First-principles data

* Cs2RbRhO2 in Pnnm, no. 58: r2SCAN+rVV10 shifted to the HSE06 gap long-wavelength limit of the optical refractive index n∞ 2.07, ion-clamped dielectric constant 4.29, refractive index at 589 nm 2.23, Δn(λ → ∞) 0.098, optical anisotropy Δn (589 nm) 0.144, direct absorption onset at α = 1 μm⁻¹ 2.73 eV
* lithium magnesium germanate in Pmn21, no. 31: r2SCAN shifted to the HSE06 gap long-wavelength limit of the optical refractive index n∞ 1.65, ion-clamped dielectric constant 2.73, refractive index at 589 nm 1.67, Δn(λ → ∞) 0.006, optical anisotropy Δn (589 nm) 0.007, Abbe coefficient 53
* ZnV3O8 in Cm, no. 8: r2SCAN+U shifted to the HSE06 gap long-wavelength limit of the optical refractive index n∞ 2.60, ion-clamped dielectric constant 6.77, refractive index at 589 nm 2.19, Δn(λ → ∞) 0.218, optical anisotropy Δn (589 nm) 1.371, direct absorption onset at α = 1 μm⁻¹ 1.91 eV
* FrMgP in P4/nmm, no. 129: r2SCAN+rVV10 shifted to the HSE06 gap long-wavelength limit of the optical refractive index n∞ 2.59, ion-clamped dielectric constant 6.69, refractive index at 589 nm 2.98, Δn(λ → ∞) 0.040, optical anisotropy Δn (589 nm) 0.115, direct absorption onset at α = 1 μm⁻¹ 1.96 eV
* Gd2HgO4 in C2/m, no. 12: r2SCAN shifted to the HSE06 gap long-wavelength limit of the optical refractive index n∞ 2.09, ion-clamped dielectric constant 4.37, refractive index at 589 nm 2.14, Δn(λ → ∞) 0.137, optical anisotropy Δn (589 nm) 0.151, Abbe coefficient 28
* Bi4Po2O9Br2 in P4mm, no. 99: r2SCAN+rVV10 shifted to the HSE06 gap long-wavelength limit of the optical refractive index n∞ 2.41, ion-clamped dielectric constant 5.82, refractive index at 589 nm 2.52, Δn(λ → ∞) 0.134, optical anisotropy Δn (589 nm) 0.151, Abbe coefficient 18
* RbNaZrS3 in C2/c, no. 15: r2SCAN+rVV10 shifted to the HSE06 gap long-wavelength limit of the optical refractive index n∞ 2.15, ion-clamped dielectric constant 4.63, refractive index at 589 nm 2.29, Δn(λ → ∞) 0.147, optical anisotropy Δn (589 nm) 0.208, Abbe coefficient 9.6
* Cs6H2BrF3 in C2/m, no. 12: r2SCAN+rVV10 shifted to the HSE06 gap long-wavelength limit of the optical refractive index n∞ 1.62, ion-clamped dielectric constant 2.61, refractive index at 589 nm 1.64, Δn(λ → ∞) 0.013, optical anisotropy Δn (589 nm) 0.014, Abbe coefficient 31
* Tl3AgI5 in P-62c, no. 190: r2SCAN+rVV10 shifted to the HSE06 gap long-wavelength limit of the optical refractive index n∞ 2.82, ion-clamped dielectric constant 7.93, Δn(λ → ∞) 0.927, optical anisotropy Δn (589 nm) 0.222, direct absorption onset at α = 1 μm⁻¹ 1.69 eV, calculated absorption onset energy minus bandgap 0.20 eV
* Pb2Cd3(SeO3)4I2 in P2/c: r2SCAN shifted to the HSE06 gap+SOC long-wavelength limit of the optical refractive index n∞ 2.06, ion-clamped dielectric constant 4.23, refractive index at 589 nm 2.14, Δn(λ → ∞) 0.129, optical anisotropy Δn (589 nm) 0.150, Abbe coefficient 16
* Li3BiO(OH)4·2H2O in P-1, no. 2: r2SCAN shifted to the HSE06 gap+SOC long-wavelength limit of the optical refractive index n∞ 1.76, ion-clamped dielectric constant 3.08, refractive index at 589 nm 1.79, Δn(λ → ∞) 0.064, optical anisotropy Δn (589 nm) 0.074, Abbe coefficient 34
* Dy3TmS6 in R-3: r2SCAN+rVV10 shifted to the HSE06 gap long-wavelength limit of the optical refractive index n∞ 2.34, ion-clamped dielectric constant 5.48, refractive index at 589 nm 2.46, Δn(λ → ∞) 0.034, optical anisotropy Δn (589 nm) 0.035, Abbe coefficient 16